DFT results

HSE06 run on CuIn2PSe2 in I-4m2 finished: net magnetization = 0.00 μB per atom
r2SCAN run on CaLaCu4 in #71 finished: net magnetization = 0.00 μB per atom
r2SCAN+U run on Fe6Ti4O15 in #2 (remark: the magnetic order is undecided) finished: net magnetization = 0.64 μB per atom
r2SCAN run on MgC4N2H4Cl2 in #65 finished: net magnetization = 0.00 μB per atom
r2SCAN+rVV10 run on NaLa5Mg4W4O24 in #8 finished: net magnetization = 0.00 μB per atom
HSE06 run on CdZn3S4 in I-42m finished: net magnetization = 0.00 μB per atom
HSE06 run on Mg6SiO8 in Fm-3m finished: net magnetization = 0.00 μB per atom
r2SCAN run on BaMgGe in #129 finished: net magnetization = 0.00 μB per atom
r2SCAN run on copper iron tin sulphide (Cu2FeSnS4) in #121 finished: net magnetization = 0.00 μB per atom
HSE06 run on Ag2BeSiTe4 in #82 finished: net magnetization = 0.00 μB per atom
r2SCAN+rVV10 run on KCuHfS3 in #63 finished: net magnetization = 0.00 μB per atom
r2SCAN run on ZrMoMn in #63 finished: net magnetization = 0.00 μB per atom
r2SCAN run on high-temperature hexagonal barium aluminum oxide finished: net magnetization = 0.00 μB per atom
r2SCAN run on Ca3AgAl3Ge2 in #189 finished: net magnetization = 0.00 μB per atom
r2SCAN run on NaLaSiO4 in #62 finished: net magnetization = 0.00 μB per atom
r2SCAN run on KTbSe4 in #125 (remark: 4f moments left out) finished: net magnetization = 0.00 μB per atom